Simulation summary

Task: estimate the HSE06 hybrid DFT result for BaSn2S3 (P21/m).
Answer: calculated minimum direct band gap 1.85 eV, calculated energy gap including spin-orbit interaction 1.83 eV and calculated direct gap Eg,dir with spin-orbit coupling included 1.83 eV

Q: What does HSE06 hybrid DFT give for Rb2Cu2ThS4 (C2/m)?
A: The calculated minimum direct band gap is 1.98 eV, the calculated energy gap including spin-orbit interaction is 1.97 eV and the calculated direct gap Eg,dir with spin-orbit coupling included is 1.97 eV.

Task: estimate the HSE06 hybrid DFT result for Ba3WO6 (P-1).
Answer: calculated minimum direct band gap 4.35 eV, calculated energy gap including spin-orbit interaction 4.27 eV and calculated direct gap Eg,dir with spin-orbit coupling included 4.32 eV

Task: estimate the r2SCAN+rVV10 result for TcHICl6 (P1).
Answer: calculated minimum direct band gap 1.57 eV and calculated energy gap including spin-orbit interaction 1.44 eV